Calculated properties

When cubic MgAg2In (Fm-3m) is calculated with PBE, the D_calc is 7.60 g/cc, the cohesive energy is 2.38 eV per atom and the DOS at the Fermi level is 0.21 per eV per atom.